Computed values

crystal, case, method, remark, O 1s BE shift (initial state only) vs. mean O BE of the defect-free film [eV], defect-induced initial-state shift in the O 1s binding energy of the same atom [eV]
amorphous InGaZnO4 (cooled at 3 K/ps), "O atom (bonded to 2 In and 2 Zn; 2.80 Å from the defect) at an O vacancy holding one H (charge +1; as H on metal; the missing O was bonded to 2 In and 1 Zn; nearest metals Zn at 2.1 Å, In at 2.1 Å, In at 2.1 Å, Ga at 3.0 Å and Zn at 3.5 Å)", r2SCAN, "not checked against measurements; a learned potential made the glass; without the cell's charged background, about 0.2 eV higher per unit of positive charge; with the core hole its sign may differ", 0.39, 0.04